the ionizing collision of an electron with a free SnHCl molecule producing SnCl + H⁺ + 2e was studied in PBE0-D3(BJ)//ωB97X-D3(BJ) (remark: not checked against measurements), where its minimum energy thermochemically required for the reaction at 0 K equals 16.06 eV.
the gas-phase dissociative ionization e⁻ + Ru(allyl)Cl(CO)2 → Ru(allyl)(CO)2 + Cl⁺ + 2 e⁻ was studied in ωB97M-V//ωB97X-D3(BJ) (remark: not checked against measurements), where its minimum energy thermochemically required for the reaction at 0 K equals 16.06 eV.
Within ωB97M-V//ωB97X-D3(BJ), the reaction GeO2(g) + e⁻ → GeO(g) + O⁻(g) (remark: not checked against measurements) is found to have a minimum energy thermochemically required for the reaction at 0 K of 1.32 eV.
Within CCSD(T)//ωB97X-D3(BJ), the gas-phase dissociative ionization e⁻ + AlH(NEt2) → Al(NEt2) + H⁺ + 2 e⁻ (remark: not checked against measurements) is found to have a minimum energy thermochemically required for the reaction at 0 K of 15.37 eV.
Within r²SCAN-D4//ωB97X-D3(BJ), the ionizing collision of an electron with a free SiCl2Br molecule producing SiClBr + Cl⁺ + 2e (remark: not checked against measurements) is found to have a minimum energy thermochemically required for the reaction at 0 K of 16.17 eV.
the Br-loss channel forming CCl2I⁻ in DEA to gaseous CCl2BrI was studied in r²SCAN-D4//ωB97X-D3(BJ) (remark: not checked against measurements), where its minimum energy thermochemically required for the reaction at 0 K equals -0.06 eV.
Within ωB97M-V//ωB97X-D3(BJ), the formation of the IF6⁺/F⁻ ion pair in electron collisions with free IF7 molecules (remark: not checked against measurements) is found to have a minimum energy thermochemically required for the reaction at 0 K of 8.61 eV.
Within ωB97M-V//ωB97X-D3(BJ), the gas-phase dissociative electron attachment e⁻ + dmbd → CH3CCH2⁻ + CH3CCH2 (parent molecule: 2,3-dimethyl-1,3-butadiene) (remark: not checked against measurements) is found to have a minimum energy thermochemically required for the reaction at 0 K of 3.97 eV.
Within r²SCAN-D4//ωB97X-D3(BJ), the gas-phase dissociative ionization e⁻ + MoMeCl2 → MoMeCl + Cl⁺ + 2 e⁻ (remark: not checked against measurements) is found to have a minimum energy thermochemically required for the reaction at 0 K of 17.15 eV.
Within r²SCAN-D4//ωB97X-D3(BJ), dissociative electron ionisation of an isolated CHF2Br molecule into CF2Br⁺, atomic hydrogen and 2 outgoing electrons is found to have a minimum energy thermochemically required for the reaction at 0 K of 12.45 eV.
Within ωB97M-V//ωB97X-D3(BJ), the reaction RuOI2(g) + e⁻ → RuI2(g) + O⁻(g) (remark: not checked against measurements; unsure, as CCSD(T) disagrees; a ground state's spin is unsure) is found to have a minimum energy thermochemically required for the reaction at 0 K of 2.71 eV.
Within ωB97M-V//ωB97X-D3(BJ), the I-loss channel forming TaI4⁻ in DEA to gaseous TaI5 (remark: not checked against measurements; unsure, as CCSD(T) disagrees) is found to have a minimum energy thermochemically required for the reaction at 0 K of -0.95 eV.
the gas-phase dissociative ionization e⁻ + MoCl3(NCMe) → MoCl2(NCMe)⁺ (rearranged) + Cl + 2 e⁻ (NCMe: acetonitrile) was studied in PBE0-D3(BJ)//ωB97X-D3(BJ) (remark: not checked against measurements), where its minimum energy thermochemically required for the reaction at 0 K equals 10.46 eV.
the gas-phase ion-pair formation e⁻ + InMe2I → InMeI⁺ + CH3⁻ + e⁻ was studied in CCSD(T)//ωB97X-D3(BJ) (remark: not checked against measurements), where its minimum energy thermochemically required for the reaction at 0 K equals 9.24 eV.
Within r²SCAN-D4//ωB97X-D3(BJ), the gas-phase dissociative ionization e⁻ + i-C3F7CN → (CF3)2CCN + F⁺ + 2 e⁻ (parent molecule: heptafluoroisobutyronitrile) is found to have a minimum energy thermochemically required for the reaction at 0 K of 21.42 eV.
Within B2GP-PLYP-D3(BJ)//ωB97X-D3(BJ), the ionizing collision of an electron with a free GaFI molecule producing GaF + I⁺ + 2e (remark: not checked against measurements) is found to have a minimum energy thermochemically required for the reaction at 0 K of 11.07 eV.
the ionizing collision of an electron with a free RuCl2(CO)4 molecule producing RuCl(CO)4 + Cl⁺ + 2e was studied in B2GP-PLYP-D3(BJ)//ωB97X-D3(BJ) (remark: not checked against measurements), where its minimum energy thermochemically required for the reaction at 0 K equals 15.94 eV.
Within ωB97M-V//ωB97X-D3(BJ), dissociative electron capture by gaseous CF2ClCF2Cl to give CF2Cl⁻ and CF2Cl (parent molecule: 1,2-dichlorotetrafluoroethane) (remark: not checked against measurements) is found to have a minimum energy thermochemically required for the reaction at 0 K of 1.76 eV.
the gas-phase dissociative electron attachment e⁻ + GaCl2(NEt2) → GaCl(NEt2) + Cl⁻ was studied in ωB97M-V//ωB97X-D3(BJ) (remark: not checked against measurements), where its minimum energy thermochemically required for the reaction at 0 K equals 0.77 eV.
the reaction Si2H6(g) + e⁻ → Si2H5(g) + H⁻(g) was studied in B2GP-PLYP-D3(BJ)//ωB97X-D3(BJ) (remark: not checked against measurements), where its minimum energy thermochemically required for the reaction at 0 K equals 3.18 eV.
the gas-phase ion-pair formation e⁻ + n-Si4H10 → Si2H5⁺ + Si2H5⁻ + e⁻ (parent molecule: tetrasilane) was studied in CCSD(T)//ωB97X-D3(BJ) (remark: not checked against measurements), where its minimum energy thermochemically required for the reaction at 0 K equals 8.97 eV.
the gas-phase electron-impact reaction e + Sb(CF3)3 → Sb(CF3)2⁺ + CF3 + 2e with rearrangement of the cation was studied in B2GP-PLYP-D3(BJ)//ωB97X-D3(BJ) (remark: not checked against measurements), where its minimum energy thermochemically required for the reaction at 0 K equals 10.80 eV.
Within r²SCAN-D4//ωB97X-D3(BJ), the gas-phase dissociative ionization e⁻ + Nb(NtBu)(OH)3 → Nb(OH)3 + NtBu⁺ (rearranged) + 2 e⁻ (remark: not checked against measurements; a ground state's spin is unsure) is found to have a minimum energy thermochemically required for the reaction at 0 K of 11.77 eV.
the gas-phase ion-pair formation e⁻ + SeO2Br → SeO2⁺ + Br⁻ + e⁻ was studied in CCSD(T)//ωB97X-D3(BJ) (remark: not checked against measurements), where its minimum energy thermochemically required for the reaction at 0 K equals 8.49 eV.
the gas-phase dissociative electron attachment e⁻ + P(NMe2)2 → P(NMe2) + NMe2⁻ was studied in CCSD(T)//ωB97X-D3(BJ) (remark: not checked against measurements; spin-contaminated), where its minimum energy thermochemically required for the reaction at 0 K equals 2.25 eV.
Within r²SCAN-D4//ωB97X-D3(BJ), the gas-phase dissociative electron attachment e⁻ + Ir(NO) → Ir⁻ + NO (remark: not checked against measurements; includes a large, rough spin-orbit shift) is found to have a minimum energy thermochemically required for the reaction at 0 K of 1.59 eV.
Within r²SCAN-D4//ωB97X-D3(BJ), the gas-phase dissociative electron attachment e⁻ + Ti(OiPr)2 → Ti(OiPr)⁻ + OiPr (remark: not checked against measurements) is found to have a minimum energy thermochemically required for the reaction at 0 K of 4.33 eV.
the gas-phase dissociative electron attachment e⁻ + Hdmae → (CH3)2NCH2CH2 + OH⁻ (parent molecule: 2-dimethylaminoethanol) was studied in ωB97M-V//ωB97X-D3(BJ) (remark: not checked against measurements), where its minimum energy thermochemically required for the reaction at 0 K equals 2.36 eV.
Within PBE0-D3(BJ)//ωB97X-D3(BJ), the gas-phase EI fragmentation pathway SiF(OH) + e⁻ → [SiF]⁺ + OH + 2e⁻ (remark: not checked against measurements) is found to have a minimum energy thermochemically required for the reaction at 0 K of 12.84 eV.
Within PBE0-D3(BJ)//ωB97X-D3(BJ), the I-loss channel forming CFCl2⁻ in DEA to gaseous CFCl2I (remark: not checked against measurements) is found to have a minimum energy thermochemically required for the reaction at 0 K of -0.06 eV.
the gas-phase dissociative ionization e⁻ + CoCp(CO)(PH3) → CoCp(PH3) + CO⁺ + 2 e⁻ was studied in PBE0-D3(BJ)//ωB97X-D3(BJ) (remark: not checked against measurements; the double hybrid and the other functionals disagree), where its minimum energy thermochemically required for the reaction at 0 K equals 15.29 eV.
Within ωB97M-V//ωB97X-D3(BJ), the formation of the Al(SiH3)2⁺/SiH3⁻ ion pair in electron collisions with free Al(SiH3)3 molecules (remark: not checked against measurements) is found to have a minimum energy thermochemically required for the reaction at 0 K of 7.69 eV.